Task: estimate the rev-vdW-DF2 result for solid Fe(C10H14O2)(CO)3 (C10H14O2 has SMILES CC(=O)OC1=CC(C)(C)CC=C1) (P1̄ molecular crystal with 2 formula units in the primitive unit cell) (remark: this method missed its lab check on differences between like compounds).
Answer: change in zero-point vibrational energy (ZPVE) upon sublimation -3.6 kJ/mol

Q: What does rev-vdW-DF2 give for solid Mn(C5H5)(C3F4)(CO)2 (C3F4 has SMILES FC(F)=C=C(F)F) (P1̄ molecular crystal with 2 formula units in the primitive unit cell) (remark: this method missed its lab check on differences between like compounds)?
A: The change in zero-point vibrational energy (ZPVE) upon sublimation is -3.2 kJ/mol.